First-principles data

formula  symmetry  case  theory  result
NaLiSn4Cl10  I422  at 4 GPa  r²SCAN  atomic volume 22.6 Å3/atom
triclinic C<sub>10</sub>H<sub>7</sub>F<sub>2</sub>N<sub>3</sub>O  P-1  at 2 GPa  r2SCAN+D3(BJ)  calculated band gap E<sub>g</sub> 3.20 eV